DFT results

formula & symmetry & case & theory & quadrupole coupling eQVzz/h of ⁶⁹Ga [MHz] & net spin on the atom (in its Voronoi cell) [electrons] \\
\hline
wurtzite GaN & P63mc & Ca on Ga's site next to Mg on Ga's site, charge -1, spin 1/2, about Cs symmetry, nucleus: Ga with 4 N at 1.90 to 1.97 Å, 3.43 Å from the atom with the most spin, mean of 2 alike & r²SCAN on HSE06 geometries & -12.3 & -0.002 \\